{"compound": "vacuum-separated HfO2 (111) slab containing 5 cation planes and constructed from the non-centrosymmetric orthorhombic structure (space group Pca2_1)", "system": "polar axis c, bare", "method": "LDA on r²SCAN+rVV10 geometries", "remark": "not checked against measurements", "energy of the uncleaved crystal above the bulk monoclinic phase (space group P21/c) [meV per cation]": 48.6, "E_vac(P+ face) − E_vac(P− face) [eV]": -2.02}
{"compound": "isolated slab with 5 metal-atom layers built from bulk non-polar Pbcn ZrO2 in the (001) orientation", "system": "indexed on a 5.0 × 5.6 × 5.2 Å cell, bare", "method": "LDA on r²SCAN+rVV10 geometries", "remark": "not checked against measurements", "energy of the uncleaved crystal above the bulk monoclinic phase (space group P21/c) [meV per cation]": 198.1}
{"compound": "free-standing (112) slab of tetragonal (P42/nmc) Hf0.5Zr0.5O2 with 6 cation layers", "system": "indexed on a 3.6 × 3.6 × 5.2 Å cell, Hf and Zr in alternate planes, bare", "method": "LDA on r²SCAN+rVV10 geometries", "remark": "not checked against measurements", "energy of the uncleaved crystal above the bulk monoclinic phase (space group P21/c) [meV per cation]": 84.7}